According to PBEsol, trigonal ordered Cd₀.₅Zn₀.₅Te (P3m1, no. 156) has a computed minimum direct energy gap of 0.564 eV.
At the LDA level, SnSi2 (I-4m2) (-0.75% biaxial strain in the (001) plane) shows a computed minimum direct energy gap of 0.260 eV.
At the HSE03 level, orthorhombic ordered Mg₀.₅Zn₀.₅Si₂O₅ (Amm2, no. 38) shows a computed minimum direct energy gap of 5.850 eV.
According to PBE, orthorhombic LaOS (Cmce, no. 64) (+1.5% strain applied along the [100] axis) has a computed minimum direct energy gap of 1.934 eV.
According to RPBE, rhombohedral scandium indium aluminum oxide ScInAl₂O₆ (R3, no. 146) has a computed minimum direct energy gap of 3.157 eV.
At the HSEsol level, rhombohedral ordered MgSi₀.₅Ge₀.₅O₃ (R3, no. 146) shows a computed minimum direct energy gap of 5.714 eV.
In experiments on Si (Fd-3m), the smallest direct gap is 3.43 eV (0 K, at zone centre). At the PBE level, diamond cubic Si (Fd-3m) shows a computed minimum direct energy gap of 2.548 eV.
According to LDA, trigonal ordered WS₁.₅Se₀.₅ (P3̄m1, no. 164) (ε_biax = +2.4% in the (0001) plane, all other strains zero) has a computed minimum direct energy gap of 1.379 eV.